Formula & Space group & Case & Functional & Remark & Result \\
\hline
pyroxene SrCoGe$_2$O$_6$ & - & - & rigid-ion Morse (force field) & - & Voigt–Reuss–Hill shear modulus 39.20 GPa; aggregate Young's modulus Y (VRH) 101.9 GPa; ν$_H$ 0.299; longitudinal sound velocity v$_l$ (polycrystalline) 5.277 km/s; transverse elastic wave velocity in the polycrystal 2.824 km/s; Debye temperature from elastic wave velocities 398.3 K \\
La$_6$RhTe$_2$ (lanthanum rhodium telluride) & P-62m, #189 & Br at the Te position (Br$_{Te}$), dopant: Br, 25% & mBEEF & - & near-Fermi-level density of states (DOS, window half-width ≈ 0.4 eV) 1.003 states/eV per atom \\
Hf2TaIr & P4/mmm & (110) surface, 4.6 Å film & r²SCAN & - & surface energy γ 1.89 J m⁻² \\
AuSnSb (gold tin antimonide) & P2$_1$3, #198 & (001) surface plane, 6.6 Å thick layer & PET-OMat-S (machine-learned potential) & doubtful: the cells may differ in a second way, such as a distortion that only some of them made, so their differences needn't come from the stated change & surface energy γ 0.44 J m⁻² \\
Sc-Ni-In compound Sc$_3$Ni$_8$In & P3m1, #156 & neutral Ni vacancy (V$_{Ni}$) (site 1 of 4), 36-atom supercell & HSE & - & near-Fermi-level density of states (DOS, window half-width ≈ 0.4 eV) 0.463 states/eV per atom \\
Sr-Ca-Zn compound Sr$_2$CaZn$_9$ & C2/m, #12 & - & HSE & - & calculated band gap 0.00 eV \\
SrCa4O5 & C2/m & - & LDA & - & calculated band gap 3.36 eV \\
Li$_3$ClI$_2$ (100) & Imm2, #44 & 8.6 Å thick layer & BEEF-vdW & - & calculated band gap 4.40 eV \\
AlB$_2$N$_3$ & P6$_3$mc, #186 & Zn at the Al position (Zn$_{Al}$), dopant: Zn, 25% & r²SCAN & - & a-axis lattice constant 2.726 Å; lattice constant c 13.81 Å; average bond length at the dopant site (4 nearest neighbors) 1.941 Å; lattice volume change on a per-atom basis 0.045 % \\
Na$_2$TlPO$_4$ & I-42m, #121 & - & PBEsol+D3(BJ) & doubtful: it includes the strain energy of another functional's geometry & E$_{form}$ -2.03 eV atom⁻¹ \\
BaSiSe$_3$ (001) & C2/m, #12 & 16.0 Å thick layer & HSE & - & CBM depth below vacuum 2.33 eV \\
Y-Ni-Cu compound YNiCu & Pmma, #51 & neutral Y-on-Cu antisite (Y$_{Cu}$), 24-atom supercell, referenced to the pure elements & LDA & doubtful: it includes the strain energy of another functional's geometry & formation energy 0.85 eV \\